crystal, symmetry, theory, theoretical minimum vertical band gap [eV]
In7AlSb8, "R3m, no. 160", PBE0-1/3, 1.416